PBEsol run on Sc2Pt3Si2, (010) film, around 9 angstroms thick, outermost scandium swapped out for lutetium finished: avg. NN distance rNN = 2.531 Å, thickness between the outermost atoms = 7.187 Å, nearest-neighbour distance from a substitution site to the rest of the slab = 2.829 Å